Calculated properties

| crystal | symmetry | case | theory | electronic density of states near the Fermi level (within about 0.4 eV) [states/eV per atom] |
|---|---|---|---|---|
| Zn9CuRu2 | P4/mmm | neutral Ru-on-Zn antisite (Ru(Zn)) (site 3 of 4), 48-atom supercell | PBEsol | 0.499 |